Simulation summary

According to r2SCAN+rVV10, La3GeTe2 (space group C2/c) has a mean net atomic charge of La from Bader analysis of 1.55 e, a mean net atomic charge of Ge from Bader analysis of -1.91 e and a mean net atomic charge of Te from Bader analysis of -1.37 e.
According to DFT-r2SCAN, BaBi<sub>2</sub>F<sub>8</sub> (space group C2/m) has a m<sub>h</sub> at 24° to [001] of 1.2 m_e, a m<sub>h</sub>* along [101] of 2.0 m_e and an effective mass of holes in the b direction of 3.0 m_e.
According to r2SCAN+rVV10, Au<sub>2</sub>BaGeSSe<sub>3</sub> (space group P1) has a conduction-band effective mass of 0.47 m_e.
At the DFT-r2SCAN level, AuLiS<sub>2</sub>Sr (space group P2/c) shows a m<sub>h</sub> at 16° to [001] of 0.58 m_e, a hole effective mass m<sub>h</sub>* at 16° from the (100) normal of 0.85 m_e and an effective mass of holes in the b direction of 1.1 m_e.
At the r2SCAN+rVV10 level, C<sub>18</sub>H<sub>10</sub>Cl<sub>4</sub>N<sub>2</sub> (space group P-1) shows a hole effective mass at 6° from [11−1] of 8.4 m_e and a hole effective mass m<sub>h</sub>* at 11° from the (100) normal of 9.3 m_e.
According to r2SCAN+U+rVV10, CoH10As4O16 (space group P-1) has an electron mass 29° off the [111] direction of 0.47 m_e, an electron mass 17° off the [1−11] direction of 0.51 m_e and an electron mass 17° off the [10−1] direction of 0.54 m_e.
According to DFT-r2SCAN, AlFeMnV (space group F-43m) has a bulk modulus B<sub>0</sub> of 115 GPa.
At the r2SCAN+rVV10 level, Li3YSc2Te6 (space group C2/m) shows a m<sub>h</sub>* along a of 0.33 m_e, an effective mass of holes in the b direction of 0.33 m_e and a hole effective mass perpendicular to the ab plane of 1.8 m_e.